a free-standing (001) film of 6 cation layers cut from polar orthorhombic (Pca21) Hf0.5Zr0.5O2, polar axis c, Hf and Zr in alternate planes, 1×2 cell, with 2 × (OH⁻ added on the positive face and H⁺ added on the negative face), doped with 2 Nd for Hf and 1 O vacancy per 53 Å² cell, dopants in the outermost cation layer at the polarization's negative face by PBEsol on r2SCAN+rVV10 geometries (remark: the same calculation in r2SCAN+rVV10 missed its lab check; the doped film is only metastable with the dopants in the middle; includes a rearrangement of a face with the dopants in the middle) => segregation energy from the film center, negative if favorable -0.479 eV per Nd